Computed values

tetragonal perovskite barium titanate, biaxially strained by -1.5% in the (100) plane; SevenNet-0 (machine-learned potential); strain energy: 3.573 meV per atom; average in-plane stress (tensile positive): -2.903 GPa
HfZrNbN3 in P3m1, +2.4% biaxial strain in the (0001) plane; PET-OMat-S (machine-learned potential); strain energy: 14.97 meV per atom; average in-plane stress (tensile positive): 8.791 GPa
tetragonal ordered Ta₀.₅Nb₀.₅Co₃ in P4/mmm, #123, biaxially strained by -1.6% in the (001) plane; GGA-PBEsol (remark: doubtful); strain energy: 8.605 meV per atom
monoclinic Ta₃WC₂N₂ in Cm, #8, biaxially strained by +2.4% in the (100) plane; PET-OMAD-S (machine-learned potential); strain energy: 24.12 meV per atom; average in-plane stress (tensile positive): 14.31 GPa
CsCl-type ZrCu, biaxially strained by -1.5% in the (001) plane; GGA-PBE (remark: doubtful); strain energy: 0.714 meV per atom; average in-plane stress (tensile positive): -0.774 GPa
cubic tantalum carbide, biaxially strained by -1% in the (001) plane; PET-OMat-S (machine-learned potential); strain energy: 5.453 meV per atom; average in-plane stress (tensile positive): -8.003 GPa
SnGe2Si in Cm, +3% uniaxial strain along [100], other dimensions held; GFN1-xTB (tight binding); strain energy: 8.155 meV per atom; tension-positive uniaxial stress: 3.333 GPa
L12 Fe3Pt in Pm-3m, +2.4% biaxial strain in the (001) plane; MEAM (force field); strain energy: 4.671 meV per atom; average in-plane stress (tensile positive): 2.067 GPa
magnesium tin bromide (Mg₂SnBr₆), atomically thin sheet, -1.5% in-plane biaxial strain; SevenNet-0 (machine-learned potential); strain energy: 2.164 meV per atom; avg. in-plane σ2D (tension > 0): -0.500 N/m
TaPbSe2 in P-6m2, -3% uniaxial strain along [11-20], other dimensions held; GGA-PBE (remark: doubtful); strain energy: 8.986 meV per atom
orthorhombic Fe₅Ni₃ intermetallic in C222, #21, biaxially strained by -1% in the (001) plane; SevenNet-0 (machine-learned potential); strain energy: 1.719 meV per atom; average in-plane stress (tensile positive): -2.434 GPa
MgPbO2, sheet, +3% biaxial strain in its plane; RPBE; strain energy: 17.51 meV per atom; avg. in-plane σ2D (tension > 0): 2.203 N/m
monoclinic ordered In₀.₆Al₀.₄P₀.₆As₀.₄ in Cm, #8, (001) biaxial strain, ε∥ = +1.5%, ε⊥ = 0; PET-OMat-S (machine-learned potential); strain energy: 4.885 meV per atom; average in-plane stress (tensile positive): 2.027 GPa
orthorhombic MoTeO₆ in Pmn2₁, #31, biaxially strained by -1% in the (010) plane; rev-vdW-DF2; strain energy: 2.051 meV per atom; average in-plane stress (tensile positive): -2.572 GPa
rhombohedral ordered InP₀.₅Sb₀.₅ in R3m, #160, biaxially strained by +2% in the (0001) plane; GGA-PBE; strain energy: 6.925 meV per atom; average in-plane stress (tensile positive): 1.729 GPa
tetragonal sodium copper selenide (NaCuSe) in P4/nmm, #129, +2.4% [110] uniaxial strain; r²SCAN; strain energy: 1.307 meV per atom; tension-positive uniaxial stress: 0.929 GPa
tetragonal PtPd₃CuAl₃ intermetallic in P4mm, #99, biaxially strained by -2.4% in the (100) plane; GGA-PBE (remark: doubtful); strain energy: 1.056 meV per atom
rhombohedral zirconium niobium nitride (ZrNb₅N₆) in R32, #155, biaxially strained by +3% in the (10-10) plane; PET-MAD-S 1.6 (machine-learned potential); strain energy: 32.59 meV per atom; average in-plane stress (tensile positive): 15.91 GPa
orthorhombic ZrSi₂O₆ in C222, #21, biaxially strained by +1.2% in the (001) plane; r²SCAN; strain energy: 1.419 meV per atom; average in-plane stress (tensile positive): 1.228 GPa
calcite-type manganese carbonate, biaxially strained by -0.5% in the (10-10) plane; MACE-MPA-0 (machine-learned potential); strain energy: 0.250 meV per atom; average in-plane stress (tensile positive): -0.738 GPa
tetragonal silver copper gallium selenide (AgCuGa₂Se₄) in I-4, #82, biaxially strained by +1% in the (001) plane; PET-MAD-S 1.6 (machine-learned potential); strain energy: 0.875 meV per atom; average in-plane stress (tensile positive): 0.602 GPa
monoclinic Zn₃STe₂ in Cm, #8, biaxially strained by +3% in the (010) plane; GGA-PBE; strain energy: 13.04 meV per atom; average in-plane stress (tensile positive): 2.787 GPa
rhombohedral Ge₄Si₃ in R3m, #160, (0001) biaxial strain, ε∥ = -3.6%, ε⊥ = 0; GGA-PBEsol; strain energy: 39.94 meV per atom; average in-plane stress (tensile positive): -8.776 GPa
cubic Li₃Cd intermetallic in Fm-3m, #225, -0.75% [111] uniaxial strain; GGA-PBEsol; strain energy: 0.169 meV per atom; tension-positive uniaxial stress: -0.304 GPa
In2Ga6Se5S3 in P3m1, -2.25% biaxial strain in the (0001) plane; r2SCAN+D3(BJ); strain energy: 10.18 meV per atom; average in-plane stress (tensile positive): -2.978 GPa
SnSSe in C2/m, +1% uniaxial strain along [010]; PBE+D3(BJ); strain energy: 0.728 meV per atom; tension-positive uniaxial stress: 0.954 GPa
calcite-type gallium borate, -1.5% [1-100] uniaxial strain; PET-OMAD-S (machine-learned potential); strain energy: 2.010 meV per atom; tension-positive uniaxial stress: -4.917 GPa
stannite Cu₂HgSiTe₄ in I-42m, #121, +0.75% [110] uniaxial strain; r²SCAN; strain energy: 0.288 meV per atom; tension-positive uniaxial stress: 0.451 GPa
orthorhombic Ge₅Si in Imm2, #44, (001) biaxial strain, ε∥ = +1%, ε⊥ = 0; GGA-PBEsol; strain energy: 2.243 meV per atom; average in-plane stress (tensile positive): 1.632 GPa
orthorhombic tantalum niobium oxide (TaNbO₅) in Pmn2₁, #31, biaxially strained by +0.75% in the (010) plane; PET-MAD-S 1.6+D3(BJ) (machine-learned potential); strain energy: 2.103 meV per atom; average in-plane stress (tensile positive): 3.153 GPa
zinc-blende silicon carbide, (001) biaxial strain, ε∥ = +3%, ε⊥ = 0; GGA-PBEsol; strain energy: 28.29 meV per atom; average in-plane stress (tensile positive): 14.06 GPa
orthorhombic Si₃GeSn₂ in Imm2, #44, biaxially strained by +1% in the (001) plane; GGA-PBEsol; strain energy: 1.658 meV per atom; average in-plane stress (tensile positive): 1.096 GPa